DFT results

| crystal | space group | case | functional | result |
|---|---|---|---|---|
| CrGeO$_{4}$ | I4$_{1}$md, no. 109 | (100) surface plane, 9.3 Å thick film | HSE03 | largest spin moment on one atom 2.433 μB |
| HfTiMoNi intermetallic | F-43m, no. 216 | (110) surface plane, 4.4 Å thick film | HISS | work function 4.00 eV |